crystal  case  functional  remark  stable charge state across the Si0.25Ge0.75 band gap [e]
Ge dangling bond backed by Si_2Ge, with added Cl, in the interface region of SiO2 on a strain-relaxed Si0.25Ge0.75(001) substrate  within Si0.25Ge0.75, 1.4 Å from interface no. 1  HSE  one site in one model; shallow levels aren't counted; a lower structure may be missing  0.00